Calculated properties

Q: What does RPBE//r²SCAN+rVV10 give for the etch step (*O)SiF3 + HF(g) + NH3(g) → *OH + NH3(g) + SiF4(g) (HF breaking the last Si-O back bond, with NH3 as the proton's relay; once the site has reacted with 1 HF) on amorphous SiO2 with 4.1 F per nm² (at the Si that starts bonded to F at 1.56, F at 1.57, F at 1.57 and O at 1.61 Å, whose 1.61 Å bond breaks, 1.45 nm² cell) (remark: r2SCAN+rVV10 missed its lab check on barriers; a barrierless path may exist; a higher saddle may lie on the way; one patch of a glass that a learned potential made; one site of one small amorphous model; the saddle covers only a later part of the step; the surface is metastable, as it has a lower form)?
A: The transition-state energy (relative to the separated reactants) is -0.49 eV.

Task: estimate the HSE06-D3(BJ)//r²SCAN+rVV10 result for the reaction N-H* + HfCl4 → N-HfCl3* + HCl at a full inhibitor layer of 1,2-ethanedithiol (bound by ethanedithiol + NH2* → C2H5S2* + NH3; 3.4 per nm²) on amorphous Si3N4 with 4.3 NH2 and 4.3 NH per nm² (1.16 nm² cell) (remark: not checked against measurements; from a constrained structure, not a true saddle; its edge-sharing tetrahedra may be unusually reactive; one patch of a glass that a learned potential made; the reference layer relaxed to a lower form; the slab has a lower form).
Answer: transition-state energy (relative to the separated reactants) 0.61 eV, activation barrier (from the adsorbed state) 1.94 eV and shift of the transition-state energy by the inhibitor (inhibited less uninhibited surface, each at its best site) 2.10 eV

Q: What does r²SCAN+rVV10 give for the reaction O-H* + Ru(EtCp)2 → O-Ru(EtCp)* + EtCpH (Ru(EtCp)2 = bis(ethylcyclopentadienyl)ruthenium) at a full inhibitor layer of acetic acid (bound by AcOH + OH* → C2H3O2* + H2O; 4.1 per nm²), less one molecule per cell, on OH-terminated amorphous TiO2 (4.1 OH nm⁻²) (1.46 nm² surface unit cell) (remark: not checked against measurements; an unconfirmed saddle; one patch of a glass that a learned potential made)?
A: The transition-state energy (relative to the separated reactants) is 1.03 eV, the activation barrier (from the adsorbed state) is 2.14 eV and the shift of the transition-state energy by the inhibitor (inhibited less uninhibited surface, each at its best site) is 0.63 eV.

Task: estimate the PBE0-D3(BJ) on r²SCAN+rVV10 geometries result for the reaction Si-O + HCl → Si-Cl + H-O of one molecule with one Si-O bond in amorphous Si2N2O network (lowest located in a site search for this bond type) (remark: barely checked against measurements; a learned potential made the glass; probably about 0.2 eV too low, to judge by coupled cluster on molecules; the molecule may have easier ways to react; the attacked bond doesn't fully break).
Answer: transition-state energy (relative to the free gas and the empty glass) 0.33 eV

Q: What does optB88-vdW//r²SCAN+rVV10 give for the reaction Hf(NMe2)4 → C8H23HfN4* + H* (by C-H scission; Hf(NMe2)4 = tetrakis(dimethylamido)hafnium) at a full inhibitor layer of chlorotrimethylsilane (bound by SiMe3Cl → SiC3H8Cl* + ½ H2; 1.9 per nm²) on Ru (0001), bare (1.57 nm² surface unit cell) (remark: not checked against measurements; an unconfirmed saddle; other bonds change too; the inhibitors move aside, over an unknown barrier)?
A: The transition-state energy (relative to the separated reactants) is -1.47 eV and the shift of the transition-state energy by the inhibitor (inhibited less uninhibited surface, each at its best site) is 1.26 eV.

Q: What does ωB97M-V//r²SCAN+rVV10 give for the reaction [C6H6N]* + Hf(MeCp)2Me(OMe) → Me* + [C6H6N]Hf(MeCp)2(OMe) (Hf(MeCp)2Me(OMe) = methoxo(methyl)bis(methylcyclopentadienyl)hafnium) at a full inhibitor layer of aniline (bound by aniline + OH* → C6H6N* + H2O; 4.2 per nm²), less one molecule per cell, on amorphous HfO2 with 6.7 OH per nm² (1.19 nm² cell) (remark: not checked against measurements; one patch of a glass that a learned potential made)?
A: The transition-state energy (relative to the separated reactants) is 1.09 eV, the activation barrier (from the adsorbed state) is 2.20 eV, the reaction energy (from the separated reactants to the adsorbed products) is -0.52 eV and the reaction energy (from the separated reactants to the separated products) is 0.68 eV.

Task: estimate the optB88-vdW//r²SCAN+rVV10 result for the reaction [C4H10O3P]* + MoO2Cl2 → Cl* + [C4H10O3P]MoO2Cl* at a full inhibitor layer of butylphosphonic acid (bound by BuPO3H2 → PC4H10O3* + ½ H2; 5.4 per nm²), less one molecule per cell, on Cu (111), bare (1.48 nm² surface unit cell) (remark: not checked against measurements; the reference layer relaxed to a lower form; the top may be a constrained point on the way into the layer).
Answer: transition-state energy (relative to the separated reactants) -0.06 eV

Q: What does ωB97M-V//r²SCAN+rVV10 give for the reaction O-H* + AlMe2(OiPr) → O-AlMe2* + iPrOH (AlMe2(OiPr) = isopropoxodimethylaluminium) at a full inhibitor layer of acetylacetone (enol) (bound by Hacac + OH* → C5H7O2* + H2O; 3.6 per nm²) on OH-terminated amorphous Al2O3 (7.2 OH nm⁻²) (1.11 nm² surface unit cell) (remark: not checked against measurements; one patch of a glass that a learned potential made; the slab has a lower form)?
A: The transition-state energy (relative to the separated reactants) is 0.55 eV, the activation barrier (from the adsorbed state) is 2.22 eV, the shift of the transition-state energy by the inhibitor (inhibited less uninhibited surface, each at its best site) is 2.88 eV, the reaction energy (from the separated reactants to the adsorbed products) is -0.59 eV and the reaction energy (from the separated reactants to the separated products) is -0.93 eV.

Task: estimate the rev-vdW-DF2//r²SCAN+rVV10 result for the reaction Zr(NMe2)4 → Zr(NMe2)3* + NMe2* (Zr(NMe2)4 = tetrakis(dimethylamido)zirconium) at a full inhibitor layer of butanethiol (bound by BuSH → C4H9* + S* + ½ H2; 2.7 per nm²) on bare W(110) (1.48 nm² cell) (remark: not checked against measurements; from a constrained structure, not a true saddle; the inhibitors move aside, over an unknown barrier; the top may be a constrained point on the way into the layer).
Answer: transition-state energy (relative to the separated reactants) 0.45 eV, activation barrier (from the adsorbed state) 0.96 eV and shift of the transition-state energy by the inhibitor (inhibited less uninhibited surface, each at its best site) 3.61 eV

Task: estimate the rev-vdW-DF2 on r²SCAN+rVV10 geometries result for the reaction Si-O + HCl → Si-Cl + H-O of one molecule with one Si-O bond in phosphosilicate glass with one P to eight Si (modelled as Si32P4O74) (lowest found in a search over such bonds) (remark: barely checked against measurements; the glass is a bond-switching model; probably about 0.2 eV too low, to judge by coupled cluster on molecules).
Answer: transition-state energy (relative to the free gas and the empty glass) 0.62 eV

Q: What does rev-vdW-DF2//r²SCAN+rVV10 give for the reaction Mo(CO)6 → Mo(CO)5* + CO* at a full inhibitor layer of butyl(dimethylamino)dimethylsilane (bound by SiMe2(nBu)(NMe2) → SiC8H20N* + ½ H2; 2.0 per nm²), less one molecule per cell, on Mo (110), bare (1.54 nm² surface unit cell) (remark: not checked against measurements)?
A: The transition-state energy (relative to the separated reactants) is -4.59 eV, the shift of the transition-state energy by the inhibitor (inhibited less uninhibited surface, each at its best site) is 0.04 eV and the reaction energy (from the separated reactants to the adsorbed products) is -4.86 eV.

Task: estimate the rev-vdW-DF2//r²SCAN+rVV10 result for the reaction MoO2Cl2 → MoO2Cl* + Cl* at a full inhibitor layer of pyridine (bound by pyridine → C5H4N* + ½ H2; 4.5 per nm²), less one molecule per cell, on clean TiN(100) (1.78 nm² surface unit cell) (remark: not checked against measurements; from a constrained structure, not a true saddle).
Answer: transition-state energy (relative to the separated reactants) -1.18 eV and shift of the transition-state energy by the inhibitor (inhibited less uninhibited surface, each at its best site) 2.07 eV